In₅Al₃P₃As₅ [Pm], neutral P monovacancy (next to 1 Al and 3 In), 32-atom cell, from the pure elements by r²SCAN => formation enthalpy 2.8 eV
BaMg₃La₂ [P4/mmm], neutral interstitial O atom, 24-atom cell by LDA => mean density of states in a window of roughly ±0.4 eV centred on EF 1.016 states/eV per atom
Ca4AgAu3Pb8 [I-42m] by LDA (remark: doubtful: it includes the strain energy of another functional's geometry) => formation energy per atom -0.4 eV/atom
L12 TaIr3 [Pm-3m], Bi substituting for Ta, 1 in 8 by r2SCAN+SOC => mean density of states in a window of roughly ±0.4 eV centred on EF 0.416 states/eV per atom
ScIrAu2 [P4/mmm] by HSE06 => mean density of states in a window of roughly ±0.4 eV centred on EF 0.143 states/eV per atom
Ni₂Si [P6̄2m] by r²SCAN => mean density of states in a window of roughly ±0.2 eV centred on EF 0.337 states/eV per atom
Sr₈Sb₅Te [I4̄], neutral Sr monovacancy (site 1 of 2), 28-atom cell by GAM => mean density of states in a window of roughly ±0.4 eV centred on EF 0.680 states/eV per atom
Pd8InGa2 [Immm] by r²SCAN => mean density of states in a window of roughly ±0.4 eV centred on EF 0.368 states/eV per atom